According to r²SCAN+rVV10, triclinic C10H18O4 (space group P-1) has an electrons per atom (filled shells, C 2p) of 2.8, a band centre from the valence band top (filled shells, C 2p) of -4.15 eV, an electrons per atom (filled shells, H 1s) of 0.7, a band centre from the valence band top (filled shells, H 1s) of -4.25 eV, an electrons per atom (filled shells, O 2p) of 4.4 and a band centre from the valence band top (filled shells, O 2p) of -3.53 eV.
According to r²SCAN+rVV10, FrSnS3 (space group P-1) has an electrons per atom (filled shells, Sn 5s) of 1.2, a band centre from the valence band top (filled shells, Sn 5s) of -7.81 eV, an electrons per atom (filled shells, Sn 5p) of 2.0, an electrons per atom (filled shells, S 3p) of 4.7 and a band centre from the valence band top (filled shells, S 3p) of -1.95 eV.